DFT-r2SCAN run on monoclinic Gd₁₁Y₅O₂₄ (C2, no. 5) finished: bulk modulus K = 143 GPa
DFT-r2SCAN run on trigonal PbYIO₆ (P3̄1c, no. 163) finished: bulk modulus K = 86 GPa
r²SCAN+rVV10 run on rhombohedral Ba₄CaS₅ (R3̄m, no. 166) finished: bulk modulus K = 49 GPa
DFT-r2SCAN run on ScIrAl (Pnma) finished: bulk modulus K = 139 GPa
DFT-r2SCAN run on BaAc2ZnO5 (I4/mcm) finished: bulk modulus K = 108 GPa
DFT-r2SCAN run on cubic MnZn₇ (Fm3̄m, no. 225) finished: bulk modulus K = 91 GPa
DFT-r2SCAN run on triclinic Cu₁₃Ge₂ (P1̄, no. 2) finished: bulk modulus K = 150 GPa
DFT-r2SCAN run on orthorhombic HfTaC (Pnma, no. 62) finished: bulk modulus K = 213 GPa
DFT-r2SCAN run on tetragonal ScIr₄Al₃ (P4/mmm, no. 123) finished: bulk modulus K = 229 GPa
DFT-r2SCAN run on tetragonal Mg₂CdZnO₄ (I4̄2m, no. 121) finished: bulk modulus K = 125 GPa
r²SCAN+rVV10 run on hexagonal Sr₂NiCu (P6₃/mmc, no. 194) finished: bulk modulus K = 28 GPa
DFT-r2SCAN run on rhombohedral Sc₆WO₁₂ (R3̄, no. 148) finished: bulk modulus K = 181 GPa